| Compound | Symmetry | Case | Theory | Remark | Formation enthalpy [eV] |
|---|---|---|---|---|---|
| Sn2Ge3S2Se3 | Cm | neutral S vacancy (5-fold site), 50-atom cell, from the pure elements | SevenNet-l3i5 (machine-learned potential) | doubtful: it relaxed to a cell whose proportions differ from the given one's by over 8% | 1.59 |
| tetragonal ZrTaSi | P4/nmm, No. 129 | neutral interstitial boron, 24-atom cell, μi = μi(pure element) | r2SCAN | - | 1.05 |
| monoclinic Mg₂Sc₃GaO₈ | Cm, No. 8 | neutral gallium on the scandium site (site 1 of 3), 28-atom cell, μi = μi(pure element) | SevenNet-l3i5 (machine-learned potential) | - | 4.93 |
| tetragonal Sr₆CSeCl₆ | P4/mmm, No. 123 | neutral carbon on the chlorine site (site 1 of 3), 28-atom cell, μi = μi(pure element) | PBEsol | - | 7.86 |
| CaMg6VO8 | P4/mmm | neutral O vacancy (next to 1 Ca and 5 Mg), 32-atom cell, from the pure elements | HSE06 | - | 6.77 |
| PtPd5As | P4/mmm | neutral As-on-Pd antisite (12-fold site), 28-atom cell, from the pure elements | HSE06 | doubtful: it includes the strain energy of another functional's geometry | -0.25 |
| orthorhombic CaScCuS₂Te | Cmcm, No. 63 | neutral copper interstitial, 36-atom cell, μi = μi(pure element) | r2SCAN+SOC | doubtful: it includes the strain energy of another functional's geometry | 1.32 |
| monoclinic ScBi₃O₆ | P2₁/c, No. 14 | neutral scandium vacancy, 40-atom cell, μi = μi(pure element) | PBEsol | - | 10.14 |
| tetragonal MgZrPd₂ | P4/mmm, No. 123 | neutral palladium on the magnesium site, 32-atom cell, μi = μi(pure element) | r2SCAN-L | doubtful: it includes the strain energy of another functional's geometry | 0.22 |
| trigonal Ag₂Cu₇ | P-31m, No. 162 | neutral silver vacancy, 27-atom host supercell, Ag-rich regime | PBEsol | - | 0.54 |
| tetragonal La₂CdZnAs₂O₂ | P-4m2, No. 115 | neutral arsenic on the zinc site, 32-atom cell, μi = μi(pure element) | MACE-MPA-0+D3(BJ) (machine-learned potential) | - | 1.63 |
| monoclinic Hf₂NbVN₄ | Cm, No. 8 | neutral nitrogen vacancy (next to 4 Hf, 1 Nb and 1 V), 32-atom cell, μi = μi(pure element) | HSE06 | doubtful: it includes the strain energy of another functional's geometry | 3.16 |